Computed values

DFT (LDA) gives wurtzite Al0.75Sc0.25N with 16.7% Y on the cation sublattice ((0001) film at -1% biaxial strain, one quasi-random Al28Sc12Y8N48 cell, single domain) (remark: not checked against measurements) a piezoelectric modulus e33 of 2.56 C/m², a piezoelectric modulus e31 of -0.83 C/m², a piezoelectric modulus e15 of -0.40 C/m² and an effective e31 of a clamped film of -2.63 C/m². r²SCAN+rVV10 predicts that wurtzite Al0.75Sc0.25N with O on 6.25% of the anion sites and compensating vacancies on 2.08% of the cation sites (stress-free, one quasi-random Al35Sc12N45O3 cell, single domain) (remark: not checked against measurements) has a piezoelectric modulus e33 of 2.05 C/m², a piezoelectric modulus e31 of -0.66 C/m², a piezoelectric modulus e15 of -0.27 C/m² and an effective e31 of a clamped film of -1.65 C/m². r²SCAN+rVV10 predicts that polar orthorhombic (space group No. 29) HfO2 co-substituted with Al (12.5% of cation sites) and Si (6.25% of cation sites) plus compensating O-site vacancies (3.12% of O sites) (stress-free, one quasi-random Hf26Al4Si2O62 cell, single domain, axis 1 the long one and 3 along the polarization as counted from fluorite) (remark: not checked against measurements) has a piezoelectric modulus e33 of -1.68 C/m², a piezoelectric modulus e31 of -0.99 C/m², a piezoelectric modulus e32 of -1.50 C/m², a piezoelectric modulus e15 of -0.22 C/m² and a piezoelectric modulus e24 of 1.03 C/m². DFT-PBEsol predicts that wurtzite AlN with O on 6.25% of the anion sites and compensating vacancies on 2.08% of the cation sites ((0001) film at +3% biaxial strain, Al47N45O3 cell, single domain) (remark: not checked against measurements) has a piezoelectric modulus e33 of 2.28 C/m², a piezoelectric modulus e31 of -0.62 C/m², a piezoelectric modulus e15 of -0.16 C/m² and an effective e31 of a clamped film of -1.59 C/m². r²SCAN+rVV10 predicts that polar Pca2₁ HfO2 containing Ca on 3.12% of cation sites together with compensating O-site vacancies on 1.56% of O sites ((001) film at -3% biaxial strain, one quasi-random Hf31CaO63 cell, single domain, axis 1 the long one and 3 along the polarization as counted from fluorite) (remark: not checked against measurements; functionals disagree widely) has a piezoelectric modulus e33 of -0.48 C/m². r²SCAN+rVV10 gives polar orthorhombic (Pca21) ZrO2 with Y on 6.25% of the cation sites and F on 3.12% of the anion sites (stress-free, one quasi-random Zr30Y2O62F2 cell, single domain, axis 1 the long one and 3 along the polarization as counted from fluorite) (remark: not checked against measurements) a piezoelectric modulus e33 of -1.56 C/m², a piezoelectric modulus e31 of -1.55 C/m², a piezoelectric modulus e32 of -1.80 C/m², a piezoelectric modulus e15 of -0.25 C/m² and a piezoelectric modulus e24 of 0.70 C/m². r²SCAN+rVV10 gives wz-Al0.75Sc0.25N:Zn,Hf with 8.33% Zn and 8.33% Hf as percentages of all cation sites (stress-free, one quasi-random Al28Sc12Hf4Zn4N48 cell, single domain) (remark: not checked against measurements) a piezoelectric modulus e33 of 2.57 C/m², a piezoelectric modulus e31 of -0.72 C/m², a piezoelectric modulus e15 of -0.27 C/m² and an effective e31 of a clamped film of -2.38 C/m². DFT (LDA) gives wurtzite Al0.75Sc0.25N with 8.33% La on the cation sublattice ((0001) film at +3% biaxial strain, one quasi-random Al32Sc12La4N48 cell, single domain) (remark: not checked against measurements) a piezoelectric modulus e33 of 3.57 C/m², a piezoelectric modulus e31 of -0.75 C/m², a piezoelectric modulus e15 of -0.28 C/m² and an effective e31 of a clamped film of -3.62 C/m². DFT-PBEsol predicts that polar Pca2₁ ZrO2 containing Ca on 3.12% of cation sites together with compensating O-site vacancies on 1.56% of O sites ((111) film at 0% biaxial strain, one quasi-random Zr31CaO63 cell, single domain, axis 1 the long one and 3 along the polarization as counted from fluorite) (remark: not checked against measurements) has a piezoelectric modulus e33 of -1.38 C/m², a piezoelectric modulus e31 of -1.24 C/m², a piezoelectric modulus e32 of -1.72 C/m², a piezoelectric modulus e15 of -0.21 C/m² and a piezoelectric modulus e24 of 0.73 C/m². DFT-PBEsol gives wurtzite BeO with 8.33% Zn on the cation sublattice (stress-free, one quasi-random Be44Zn4O48 cell, single domain) (remark: not checked against measurements) a piezoelectric modulus e33 of 0.47 C/m², a piezoelectric modulus e31 of -0.27 C/m², a piezoelectric modulus e15 of -0.11 C/m² and an effective e31 of a clamped film of -0.37 C/m². r²SCAN+rVV10 gives polar Pca2₁ ZrO2 containing B on 6.25% of cation sites together with compensating O-site vacancies on 1.56% of O sites (stress-free, one quasi-random Zr30B2O63 cell, single domain, axis 1 the long one and 3 along the polarization as counted from fluorite) (remark: not checked against measurements) a piezoelectric modulus e33 of -0.68 C/m², a piezoelectric modulus e31 of -0.98 C/m², a piezoelectric modulus e32 of -1.39 C/m², a piezoelectric modulus e15 of -0.15 C/m² and a piezoelectric modulus e24 of 0.65 C/m². DFT-PBEsol predicts that wurtzite ZnO with Mg on 25% of the cation sites, with the dopants filling whole columns along c (stress-free, Zn36Mg12O48 cell, single domain) (remark: not checked against measurements) has a piezoelectric modulus e33 of 1.32 C/m², a piezoelectric modulus e31 of -0.63 C/m², a piezoelectric modulus e15 of -0.48 C/m² and an effective e31 of a clamped film of -1.32 C/m². DFT-PBEsol predicts that wurtzite Al0.75Sc0.25N with 8.33% Ga on the cation sublattice ((0001) film at 0% biaxial strain, one quasi-random Al32Sc12Ga4N48 cell, single domain) (remark: not checked against measurements) has a piezoelectric modulus e33 of 2.21 C/m², a piezoelectric modulus e31 of -0.71 C/m², a piezoelectric modulus e15 of -0.29 C/m² and an effective e31 of a clamped film of -1.91 C/m². DFT-r2SCAN predicts that wurtzite-type GaN ((0001) film at -1% biaxial strain, single domain) (remark: not checked against measurements) has a piezoelectric modulus e33 of 0.62 C/m², a piezoelectric modulus e31 of -0.51 C/m², a piezoelectric modulus e15 of -0.34 C/m² and an effective e31 of a clamped film of -0.66 C/m². DFT-r2SCAN predicts that wurtzite-structure ZnO with 8.33% cation-site occupancy by aluminum and 4.17% charge-compensating metal-site vacancies (stress-free, one quasi-random Zn42Al4O48 cell, single domain) (remark: not checked against measurements) has a piezoelectric modulus e33 of 1.26 C/m², a piezoelectric modulus e31 of -0.59 C/m², a piezoelectric modulus e15 of -0.47 C/m² and an effective e31 of a clamped film of -1.22 C/m². DFT (LDA) predicts that wurtzite AlN with B on 4.17% of the cation sites ((0001) film at -2% biaxial strain, one quasi-random Al46B2N48 cell, single domain) (remark: not checked against measurements) has a piezoelectric modulus e33 of 1.25 C/m², a piezoelectric modulus e31 of -0.76 C/m², a piezoelectric modulus e15 of -0.49 C/m² and an effective e31 of a clamped film of -1.09 C/m². DFT-PBEsol gives wurtzite GaN with Gd on 33.3% of the cation sites ((0001) film at -3% biaxial strain, one quasi-random Ga32Gd16N48 cell, single domain) (remark: not checked against measurements) a piezoelectric modulus e33 of 0.70 C/m², a piezoelectric modulus e31 of -0.77 C/m², a piezoelectric modulus e15 of -0.68 C/m² and an effective e31 of a clamped film of -1.09 C/m². DFT-PBEsol predicts that polar Pca2₁ ZrO2 containing Er on 12.5% of cation sites together with compensating O-site vacancies on 3.12% of O sites (stress-free, one quasi-random Zr28Er4O62 cell, single domain, axis 1 the long one and 3 along the polarization as counted from fluorite) (remark: not checked against measurements; a more distorted form of the stress-free polar phase is lower) has a piezoelectric modulus e33 of -1.00 C/m², a piezoelectric modulus e31 of -0.39 C/m², a piezoelectric modulus e32 of -1.19 C/m², a piezoelectric modulus e15 of 0.01 C/m² and a piezoelectric modulus e24 of 0.79 C/m². r²SCAN+rVV10 gives wurtzite AlN with Zn on 16.7% of the cation sites and Zr on 16.7% of the cation sites ((0001) film at -2% biaxial strain, one quasi-random Al32Zn8Zr8N48 cell, single domain) (remark: not checked against measurements) a piezoelectric modulus e33 of 1.59 C/m², a piezoelectric modulus e31 of -0.77 C/m², a piezoelectric modulus e15 of -0.50 C/m² and an effective e31 of a clamped film of -1.42 C/m². DFT-PBEsol predicts that polar orthorhombic (space group No. 29) HfO2 co-substituted with Gd (6.25% of cation sites) and Ce (3.12% of cation sites) plus compensating O-site vacancies (1.56% of O sites) (stress-free, one quasi-random Hf29Gd2CeO63 cell, single domain, axis 1 the long one and 3 along the polarization as counted from fluorite) (remark: not checked against measurements) has a piezoelectric modulus e33 of -1.28 C/m², a piezoelectric modulus e31 of -1.25 C/m², a piezoelectric modulus e32 of -1.37 C/m², a piezoelectric modulus e15 of -0.15 C/m² and a piezoelectric modulus e24 of 0.66 C/m². DFT-r2SCAN gives Ga- and Ta-codoped o-HfO2 (Pca2₁), Ga at 12.5% and Ta at 12.5% of the cation sublattice (stress-free, one quasi-random Hf24Ga4Ta4O64 cell, single domain, axis 1 the long one and 3 along the polarization as counted from fluorite) (remark: not checked against measurements; the polar phase is strongly distorted; functionals disagree widely) a piezoelectric modulus e33 of -3.88 C/m². DFT-r2SCAN predicts that columnar-ordered In-substituted wurtzite AlN (In on 16.7% of cation sites, filled columns parallel to the c axis) (stress-free, Al40In8N48 cell, single domain) (remark: not checked against measurements) has a piezoelectric modulus e33 of 1.39 C/m², a piezoelectric modulus e31 of -0.58 C/m², a piezoelectric modulus e15 of -0.33 C/m² and an effective e31 of a clamped film of -0.98 C/m². DFT-r2SCAN predicts that wurtzite Al0.83Sc0.17N with Y on 2.08% of the cation sites (stress-free, one quasi-random Al39Sc8YN48 cell, single domain) (remark: not checked against measurements) has a piezoelectric modulus e33 of 1.88 C/m², a piezoelectric modulus e31 of -0.65 C/m², a piezoelectric modulus e15 of -0.30 C/m² and an effective e31 of a clamped film of -1.48 C/m². DFT-r2SCAN predicts that wurtzite AlN with 16.7% Gd on the cation sublattice ((0001) film at +2% biaxial strain, one quasi-random Al40Gd8N48 cell, single domain) (remark: not checked against measurements) has a piezoelectric modulus e33 of 1.91 C/m², a piezoelectric modulus e31 of -0.56 C/m², a piezoelectric modulus e15 of -0.24 C/m² and an effective e31 of a clamped film of -1.31 C/m². r²SCAN+rVV10 predicts that polar orthorhombic (Pca21) ZrO2 with Al on 3.12% of the cation sites, Gd on 3.12% of the cation sites and compensating vacancies on 1.56% of the O sites (stress-free, one quasi-random Zr30AlGdO63 cell, single domain, axis 1 the long one and 3 along the polarization as counted from fluorite) (remark: not checked against measurements) has a piezoelectric modulus e33 of -1.68 C/m², a piezoelectric modulus e31 of -1.66 C/m², a piezoelectric modulus e32 of -1.79 C/m², a piezoelectric modulus e15 of -0.19 C/m² and a piezoelectric modulus e24 of 0.82 C/m². DFT (LDA) predicts that Pca2₁ HfO2 with 6.25% Ce on the cation sites ((001) film at -3% biaxial strain, one quasi-random Hf30Ce2O64 cell, single domain, axis 1 the long one and 3 along the polarization as counted from fluorite) (remark: not checked against measurements; functionals disagree widely) has a piezoelectric modulus e33 of -0.73 C/m². DFT-HSE06 gives polar Pca2₁ ZrO2 containing Nd on 6.25% of cation sites together with compensating O-site vacancies on 1.56% of O sites (stress-free, one quasi-random Zr30Nd2O63 cell, single domain, axis 1 the long one and 3 along the polarization as counted from fluorite) (remark: not checked against measurements) a piezoelectric modulus e33 of -1.41 C/m², a piezoelectric modulus e31 of -1.86 C/m², a piezoelectric modulus e32 of -1.78 C/m², a piezoelectric modulus e15 of -0.34 C/m² and a piezoelectric modulus e24 of 0.60 C/m². r²SCAN+rVV10 gives polar Pca2₁ Hf0.5Zr0.5O2 containing Ba on 3.12% of cation sites together with compensating O-site vacancies on 1.56% of O sites (stress-free, one quasi-random Zr16Hf15BaO63 cell, single domain, axis 1 the long one and 3 along the polarization as counted from fluorite) (remark: not checked against measurements) a piezoelectric modulus e33 of -1.51 C/m², a piezoelectric modulus e31 of -1.59 C/m², a piezoelectric modulus e32 of -1.80 C/m², a piezoelectric modulus e15 of -0.25 C/m² and a piezoelectric modulus e24 of 0.60 C/m². DFT (LDA) predicts that wurtzite Zn0.67Mg0.33O with 8.33% Ca on the cation sublattice (stress-free, one quasi-random Zn28Mg16Ca4O48 cell, single domain) (remark: not checked against measurements) has a piezoelectric modulus e33 of 1.65 C/m², a piezoelectric modulus e31 of -0.65 C/m², a piezoelectric modulus e15 of -0.48 C/m² and an effective e31 of a clamped film of -1.72 C/m². r²SCAN+rVV10 predicts that polar orthorhombic (space group No. 29) Hf0.5Zr0.5O2 co-substituted with Y (6.25% of cation sites) and Gd (6.25% of cation sites) plus compensating O-site vacancies (3.12% of O sites) (stress-free, one quasi-random Hf14Zr14Y2Gd2O62 cell, single domain, axis 1 the long one and 3 along the polarization as counted from fluorite) (remark: not checked against measurements) has a piezoelectric modulus e33 of -0.79 C/m², a piezoelectric modulus e31 of -0.07 C/m², a piezoelectric modulus e32 of -1.20 C/m², a piezoelectric modulus e15 of 0.21 C/m² and a piezoelectric modulus e24 of 0.72 C/m². r²SCAN+rVV10 gives wz-AlN:Mg,Zr with 8.33% Mg and 8.33% Zr as percentages of all cation sites ((0001) film at 0% biaxial strain, one quasi-random Al40Mg4Zr4N48 cell, single domain) (remark: not checked against measurements) a piezoelectric modulus e33 of 1.92 C/m², a piezoelectric modulus e31 of -0.67 C/m², a piezoelectric modulus e15 of -0.33 C/m² and an effective e31 of a clamped film of -1.40 C/m². DFT (LDA) predicts that wurtzite Al0.75Sc0.25N with 16.7% La on the cation sublattice ((0001) film at -2% biaxial strain, one quasi-random Al28Sc12La8N48 cell, single domain) (remark: not checked against measurements) has a piezoelectric modulus e33 of 1.62 C/m², a piezoelectric modulus e31 of -0.92 C/m², a piezoelectric modulus e15 of -0.83 C/m² and an effective e31 of a clamped film of -1.74 C/m².